First-principles data

Calculations on the band of the Si-O stretch of OH bonded to Si and Zn (one mode per cell) at the reacting site before the step Zn-O-H* + Hf(NMe2)4 → Zn-O-Hf(NMe2)3* + HNMe2 (earlier: ZnMe2 binds at O-H and loses Me as CH4, then H2O replaces the grafted group's Me with OH, releasing CH4) on hydroxylated (101) face of α-cristobalite SiO2 with 4.9 OH nm⁻² present as single silanols (1.6 nm² per periodic cell) with r2SCAN+rVV10 (remark: not checked against measurements) yield a per-cell infrared absorption intensity for light polarized normal to the surface of 39 km/mol.